[r2SCAN molecular dynamics] uncovered W(100) substrate, one impact of a neutral 15 eV He atom, incidence ⊥ surface, top-layer W 0.77 Å off the incident axis, another W 1.23 Å off it at depth 1.5 Å, slab T = 0 K, depth from the top host atom (+ below, − above) (remark: one trajectory, not a mean): E_kin of the projectile at 0.5 fs = 14.94 eV, E_kin of the projectile at 2.9 fs = 14.85 eV, E_kin of the projectile at 5.3 fs = 14.65 eV, E_kin of the projectile at 7.8 fs = 13.75 eV, E_kin of the projectile at 11.1 fs = 5.18 eV, E_kin of the projectile at 14.1 fs = 11.22 eV
[r2SCAN molecular dynamics] p(2×2)-reconstructed Si(100) (initially bare, buckled dimers) after an uptake of 10.2 Cl atoms nm⁻², one impact of a neutral 25 eV Ar atom, incidence ⊥ surface, Cl 1.95 Å off the incident axis at depth 1.1 Å, Si 1.75 Å off it at depth 4.3 Å, slab T = 0 K, depth from the top host atom (+ below, − above) (remark: one trajectory, not a mean): E_kin of the projectile at 1.2 fs = 25.03 eV, E_kin of the projectile at 7.1 fs = 24.97 eV, E_kin of the projectile at 13 fs = 24.43 eV, E_kin of the projectile at 19.1 fs = 22.42 eV, E_kin of the projectile at 25.5 fs = 19.28 eV, E_kin of the projectile at 32.4 fs = 18.40 eV
[r2SCAN molecular dynamics] uncovered Mo(110) substrate, one impact of a neutral 25 eV F atom, incidence ⊥ surface, top-layer Mo 0.87 Å off the incident axis, another Mo 0.84 Å off it at depth 2.1 Å, slab T = 0 K, depth from the top host atom (+ below, − above) (remark: one trajectory, not a mean): E_kin of the projectile at 0.5 fs = 27.46 eV, E_kin of the projectile at 4.3 fs = 28.84 eV, E_kin of the projectile at 7.9 fs = 29.32 eV, E_kin of the projectile at 11.8 fs = 18.56 eV, E_kin of the projectile at 13.2 fs = 13.06 eV, E_kin of the projectile at 17 fs = 17.74 eV
[r2SCAN molecular dynamics] HfO2(-111) (monoclinic, clean surface), one impact of a neutral 5 eV O atom, incident along the normal, aimed at a point 0.1 Å from the highest Hf atom, on a line that passes 1.69 Å from O at the top and 0.10 Å from Hf 0.9 Å below the top, slab at 0 K, depths below the host's highest atom, negative above it (remark: the total energy wasn't well conserved; one trajectory, not a mean): E_kin of the projectile at 1.2 fs = 5.05 eV, E_kin of the projectile at 9.2 fs = 5.15 eV, E_kin of the projectile at 17.1 fs = 5.46 eV, E_kin of the projectile at 24.7 fs = 5.87 eV, E_kin of the projectile at 34.5 fs = 0.45 eV, E_kin of the projectile at 45.4 fs = 4.20 eV
[r2SCAN molecular dynamics] graphite(0001), one impact of a neutral 5 eV Ar atom, incident at 45° from the normal, on a line that passes 1.42 Å from C at the top and 0.43 Å from C at the top, slab at 0 K, at the moment of the greatest force on the projectile (remark: the total energy wasn't well conserved; one trajectory, not a mean): projectile kinetic energy E_k = 2.69 eV
[r2SCAN molecular dynamics] uncovered Pt(111) substrate, one impact of a neutral 14.3 eV Xe atom, polar angle of incidence 45°, impact parameters of 1.17 Å and 1.94 Å with respect to two first-layer Pt atoms, surface temperature 0 K, depth counted downward from the top host atom (remark: one trajectory, not a mean): E_kin of the projectile at 84.3 fs = 7.05 eV, E_kin of the projectile at 92.6 fs = 5.87 eV, E_kin of the projectile at 134.2 fs = 7.28 eV, E_kin of the projectile at 173.5 fs = 7.55 eV, E_kin of the projectile at 232 fs = 7.54 eV, E_kin of the projectile at 271.1 fs = 7.49 eV
[r2SCAN molecular dynamics] rearranged form of amorphous SiO2 with F, one impact of a neutral 15 eV Ar atom, incident along the normal, aimed at a point 0.1 Å from the highest Si atom, on a line that passes 0.89 Å from F 0.8 Å above the top and 0.10 Å from Si 0.4 Å below the top, slab at 0 K, depths below the host's highest atom, negative above it (remark: the total energy wasn't well conserved; one trajectory, not a mean; a learned potential made the glass): E_kin of the projectile at 89.9 fs = 1.64 eV, E_kin of the projectile at 110.9 fs = 1.73 eV
[r2SCAN molecular dynamics] monolayer of MoS2, one impact of a neutral 25 eV Xe atom, incident along the normal, on a line that passes 1.44 Å from S at the top and 1.89 Å from S at the top, slab at 0 K, depths below the host's highest atom, negative above it (remark: one trajectory, not a mean): E_kin of the projectile at 1.3 fs = 25.03 eV, E_kin of the projectile at 11.6 fs = 24.95 eV, E_kin of the projectile at 22.3 fs = 24.29 eV, E_kin of the projectile at 33.4 fs = 21.55 eV, E_kin of the projectile at 45.7 fs = 14.62 eV, E_kin of the projectile at 48.5 fs = 12.80 eV
[r2SCAN molecular dynamics] amorphous Si3N4 with NH2 and NH (rearranged configuration), one impact of a neutral 15 eV Ar atom, incidence ⊥ surface, N 1.12 Å off the incident axis at depth 4.2 Å, Si 0.41 Å off it at depth 5.2 Å, slab T = 0 K, depth from the top host atom (+ below, − above) (remark: the total energy wasn't well conserved; one trajectory, not a mean; a learned potential made the glass): E_kin of the projectile at 47.8 fs = 9.44 eV, E_kin of the projectile at 50.8 fs = 7.75 eV, E_kin of the projectile at 95.8 fs = 2.51 eV, E_kin of the projectile at 157.3 fs = 1.80 eV, E_kin of the projectile at 194.8 fs = 2.56 eV, E_kin of the projectile at 245.8 fs = 2.88 eV
[r2SCAN molecular dynamics] uncovered Cu(111) substrate, one impact of a neutral 25 eV Ne atom, at normal incidence, aiming point 0.1 Å from the highest Cu atom, line of incidence 0.10 Å from surface Cu and 1.36 Å from Cu at a depth of 2.1 Å, substrate at 0 K, depths relative to the highest substrate atom, positive into the substrate (remark: the pseudopotentials make the closest collision's repulsion too low; one trajectory, not a mean): E_kin of the projectile at 30.9 fs = 8.09 eV, E_kin of the projectile at 38.2 fs = 8.29 eV, E_kin of the projectile at 45.5 fs = 8.31 eV